Simulation summary

compound, symmetry, method, result
Ba₃Ir₂Zn, P2₁/c, r²SCAN, Ir–Zn nearest-neighbor distance 2.47 Å; Ba–Ir nearest-neighbor distance 2.98 Å
Ag₈SSe₆, Pm3̄, r2SCAN+rVV10, closest Se–Se contact distance 2.42 Å; Ag–Se nearest-neighbor distance 2.66 Å; Ag–S nearest-neighbor distance 2.67 Å
Cs₃HfS₈Y₃, R3̄m, r2SCAN+rVV10, Hf–S nearest-neighbor distance 2.59 Å; Y–S nearest-neighbor distance 2.72 Å; Cs–S nearest-neighbor distance 3.45 Å
Cl₈RbTi₂, P1̄, r2SCAN+U+rVV10, Ti–Cl nearest-neighbor distance 2.22 Å; Rb–Cl nearest-neighbor distance 3.52 Å
Bi₃Cl₂O₄Rb, Amm2, r²SCAN, Bi–O nearest-neighbor distance 2.18 Å; Rb–O nearest-neighbor distance 2.83 Å; Rb–Cl nearest-neighbor distance 3.26 Å; Bi–Cl nearest-neighbor distance 3.30 Å
Hf3Zr3In2, Pmmm, r²SCAN, closest Hf–Hf contact distance 3.13 Å; Hf–Zr nearest-neighbor distance 3.13 Å; Zr–In nearest-neighbor distance 3.13 Å; closest Zr–Zr contact distance 3.14 Å
LaAu4Al4, P42/nmc, r²SCAN, Au–Al nearest-neighbor distance 2.56 Å; La–Au nearest-neighbor distance 3.27 Å
C₂IKN₂, C2/m, r2SCAN+rVV10, C–N nearest-neighbor distance 1.16 Å; C–I nearest-neighbor distance 2.27 Å; K–N nearest-neighbor distance 2.82 Å
HfPd₅Sc₄, P4/mmm, r²SCAN, Hf–Pd nearest-neighbor distance 2.82 Å; Sc–Pd nearest-neighbor distance 2.85 Å
Ba₅HP₃, P6₃/mcm, r2SCAN+rVV10, Ba–H nearest-neighbor distance 2.98 Å; Ba–P nearest-neighbor distance 3.19 Å
Mg₂Pd₉Ti, P4/mmm, r²SCAN, closest Pd–Pd contact distance 2.73 Å; Ti–Pd nearest-neighbor distance 2.73 Å; Mg–Pd nearest-neighbor distance 2.77 Å
GaIn₅La₆, Cmmm, r²SCAN, La–Ga nearest-neighbor distance 3.33 Å; La–In nearest-neighbor distance 3.35 Å
Mg3TcN4, Pmn21, r²SCAN, Tc–N nearest-neighbor distance 1.84 Å; Mg–N nearest-neighbor distance 2.05 Å
Au6AlSn, C2/m, r²SCAN, Au–Al nearest-neighbor distance 2.60 Å; Au–Sn nearest-neighbor distance 2.95 Å
C₉H₁₁NO₃S, P1̄, r2SCAN+rVV10, C–H nearest-neighbor distance 1.08 Å; O–N nearest-neighbor distance 1.22 Å; C–O nearest-neighbor distance 1.44 Å; C–S nearest-neighbor distance 1.82 Å
Ge₃La₂Pd₄Zn, P4̄m2, r²SCAN, Pd–Ge nearest-neighbor distance 2.49 Å; Pd–Zn nearest-neighbor distance 2.53 Å; La–Ge nearest-neighbor distance 3.33 Å
KTl2LuF6, I4/m, r²SCAN, Lu–F nearest-neighbor distance 2.13 Å; K–F nearest-neighbor distance 2.55 Å; Tl–F nearest-neighbor distance 2.82 Å
CuH₃O₇STb, Pnma, r²SCAN, H–O nearest-neighbor distance 0.97 Å; S–O nearest-neighbor distance 1.47 Å; Cu–O nearest-neighbor distance 1.95 Å; Tb–O nearest-neighbor distance 2.31 Å
Y(SH)3, P63/m, r²SCAN, H–S nearest-neighbor distance 1.34 Å; Y–S nearest-neighbor distance 2.87 Å
C₈H₁₂O₅, P1̄, r2SCAN+rVV10, H–O nearest-neighbor distance 1.01 Å; C–H nearest-neighbor distance 1.08 Å; C–O nearest-neighbor distance 1.24 Å; closest C–C contact distance 1.33 Å
Na2PbNpS4, P2/m, r²SCAN, Np–S nearest-neighbor distance 2.66 Å; Na–S nearest-neighbor distance 2.87 Å; Pb–S nearest-neighbor distance 2.93 Å
MgZn₃Zr, Cmcm, r²SCAN, closest Zn–Zn contact distance 2.46 Å; Mg–Zn nearest-neighbor distance 2.82 Å; Zr–Zn nearest-neighbor distance 2.90 Å
Ca₂LaZn, P4mm, r²SCAN, Ca–Zn nearest-neighbor distance 3.17 Å; La–Zn nearest-neighbor distance 3.20 Å; closest Ca–Ca contact distance 3.72 Å
ErNiP, P6₃/mmc, r²SCAN, Ni–P nearest-neighbor distance 2.23 Å; Er–Ni nearest-neighbor distance 2.88 Å; Er–P nearest-neighbor distance 2.90 Å